Si(111) with an overlayer of SiO2 (model 2), Si dangling bond (backed by three Si, a centre of the Pb family) (charge -1; 1.2 Å into the Si from the interface; nearest its centre are Si at 0.0 Å, Si at 2.4 Å and Si at 2.4 Å) in a stack by PBEsol on HSE06 geometries (remark: atoms' shifts narrowly missed their lab check; one small model of the interface) => mean defect-induced chemical shift of the silicon 2p binding energy (initial state, 2 atoms at 3.9 Å from the defect centre) -0.37 eV, defect-induced initial-state Si 2p core-level shift for one atom 4.0 Å from the defect center -0.35 eV, mean defect-induced chemical shift of the silicon 2p binding energy (initial state, 2 atoms at 4.1 Å from the defect centre) -0.40 eV, mean defect-induced chemical shift of the oxygen 1s binding energy (initial state, 2 atoms at 4.1 Å from the defect centre) -0.33 eV, defect-induced initial-state Si 2p core-level shift for one atom 4.2 Å from the defect center -0.39 eV